DFT results

Compound & Symmetry & Case & Theory & Remark & Result \\
\hline
NaCl (sodium chloride) & Fm-3m & cleavage on the (100) plane, cleavage across an interplanar gap of 2.80 Å, exposing Na and Cl atoms on each side & r2SCAN & on a k-mesh that may miss the band edges & theoretical energy gap E$_{g}$ with the separation across the cleavage plane rigidly increased by 0.39 Å 5.89 eV \\
gas-phase reaction Hf(NHMe)(OMe)3 → Hf(OMe)3 + NHMe & - & - & a collision-limit estimate on ωB97M(2)//PBE0-D3(BJ) & not checked against measurements & log₁₀ of the upper-bound high-pressure-limit rate coefficient in s⁻¹ at 200 °C -24.5; log₁₀ of the upper-bound high-pressure-limit rate coefficient in s⁻¹ at 300 °C -16.8; log₁₀ of the upper-bound high-pressure-limit rate coefficient in s⁻¹ at 400 °C -11.4 \\
t-HfO$_{2}$ (space group P42/nmc) with 1.56% of the anion sites occupied by S & - & Hf$_{32}$O$_{63}$S supercell, cell shape and volume relaxed to zero stress & r2SCAN & not checked against measurements; the tetragonal cell is distorted, and is tetragonal only on average; the cell is held, and may deform if free & average high-frequency dielectric constant ε$_{∞}$ 4.60 \\
zinc-blende silicon carbide & - & H$_{i}$–H$_{i}$, polytype 3C, total charge Q = 0, local symmetry Cs & PBEsol at r²SCAN's lattice & - & hydrogen–carbon bond distance in the defect center 1.100 Å; d$_{min}$(H–Si) at the defect 1.499 Å \\
O vacancy with added H near the amorphous HfO$_{2}$/amorphous Al$_{2}$O$_{3}$ interface & - & 5.5 Å from interface 1 on the amorphous HfO$_{2}$ side & HSE06 & one site in one model; includes a wider rearrangement of the stack; not checked against measurements & E$_{b}$(H) referenced to H interstitial 5.8 Å inside a-HfO$_{2}$, bound > 0, E$_{F}$ = E$_{C}$ of a-HfO$_{2}$ -0.72 eV \\
bulk GaSb (F-43m) in which 3.12% of the gallium sites are occupied by mercury (impurity density 5.5×10²⁰ cm⁻³) & - & periodically arranged neutral impurities, cell dimensions from r2SCAN+rVV10 for the undoped crystal, no spin-orbit interaction & r2SCAN & not checked against measurements & distance of the Fermi level below the top of the valence band when as many holes are added to the undoped host's rigid bands 0.254 eV; DOS at the Fermi level in the rigid-band approximation (undoped host, same hole density) 3.4e+21 per eV per cm³ \\
N on O's site near the interface of amorphous Al2O3 on β-Ga2O3(-201) & - & 1.1 Å into the β-Ga2O3 from interface 1 & HSE06 & one site in one model; this method missed its lab check & (+1/0) charge transition level above the VBM of β-Ga$_{2}$O$_{3}$ 1.60 eV; (0/-1) charge transition level above the VBM of β-Ga$_{2}$O$_{3}$ 2.96 eV \\
*CH$_{3}$CH$_{2}$OH → *CH$_{2}$CH$_{2}$OH + *H on CH$_{2}$CHCH$_{2}$*-precovered Ru(0001), 2.9 CH$_{2}$CHCH$_{2}$* nm⁻² & - & 1.02 nm² of surface per periodic cell & r²SCAN+rVV10//rev-vdW-DF2 & not checked against measurements & reaction energy with each species adsorbed separately -0.33 eV \\